Computed values

Calculations on the (100) surface of YCuSTe [P21/c] (12.4 Å film) with DFT (PBEsol) yield a surface energy γ of 0.82 J m-2.

With DFT (r2SCAN), we obtain for the (101) surface of V4MoIr5 [P4/mmm] (8.1 Å film) a surface energy γ of 3.02 J m-2.

Calculations on the (001) surface of Mg2CuAs2O8 [P-1] (6.2 Å film) with DFT (r2SCAN) yield a surface energy γ of 0.50 J m-2.

With DFT (PBEsol), we obtain for the Ti<sub>3</sub>TaAl<sub>2</sub>C<sub>2</sub>(11-20) surface [P3m1, no. 156] (7.6 Å thick layer) a surface energy γ of 2.84 J m-2.

Calculations on the MgCuAs(10-10) surface [P6<sub>3</sub>mc, no. 186] (7.1 Å thick layer) with PET-OMat-S (machine-learned potential) yield a surface energy γ of 0.95 J m-2.

With DFT (r2SCAN), we obtain for the (0001) surface of SrCaSn6 [R-3m] (10.9 Å film) a surface energy γ of 0.36 J m-2.

With DFT (LDA), we obtain for the Nb<sub>5</sub>Pd<sub>4</sub>Au(101) surface [P4/mmm, no. 123] (11.1 Å thick layer) (remark: doubtful: it includes the strain energy of another functional's geometry) a surface energy γ of 2.73 J m-2.

Calculations on the (001) surface of Ba2TaN3 [C2/c] (13.2 Å film) with rev-vdW-DF2 (remark: doubtful: it includes the strain energy of another functional's geometry) yield a surface energy γ of 0.87 J m-2.

Calculations on the (100) surface of Mg3SnSe4 [I-42m] (12.3 Å film) with DFT (PBEsol) yield a surface energy γ of 0.73 J m-2.

With DFT (LDA), we obtain for the Ag<sub>3</sub>PSe<sub>4</sub>(100) surface [Pmn2<sub>1</sub>, no. 31] (11.8 Å thick layer) (remark: doubtful: it includes the strain energy of another functional's geometry) a surface energy γ of 0.42 J m-2.

With WC, we obtain for a (110) slab of platinum digermanide (PtGe<sub>2</sub>) [Pnnm, no. 58] (12.7 Å thick layer) (remark: doubtful: it includes the strain energy of another functional's geometry) a surface energy γ of 1.02 J m-2.

Calculations on the LaPd<sub>7</sub>As<sub>2</sub>(100) surface [I4/mmm, no. 139] (8.3 Å thick layer) with MACE-MPA-0 (machine-learned potential) yield a surface energy γ of 0.98 J m-2.

Calculations on the Mg<sub>8</sub>Au<sub>3</sub>Bi<sub>2</sub>(010) surface [Cmmm, no. 65] (7.3 Å thick layer) with DFT (PBEsol) yield a surface energy γ of 0.63 J m-2.

Calculations on the (100) surface of Ti4CoCu3 [I4mm] (10.7 Å film) with r2SCAN+rVV10 yield a surface energy γ of 2.13 J m-2.

Calculations on the CdHg<sub>4</sub>SSe<sub>4</sub>(100) surface [I-4m2, no. 119] (6.4 Å thick layer) with vdW-DF2 (remark: doubtful: it includes the strain energy of another functional's geometry) yield a surface energy γ of 0.27 J m-2.

With r2SCAN+D3(BJ)+SOC, we obtain for the ZnHfN<sub>2</sub>(110) surface [I-42d, no. 122] (8.3 Å thick layer) (remark: doubtful: it includes the strain energy of another functional's geometry) a surface energy γ of 2.05 J m-2.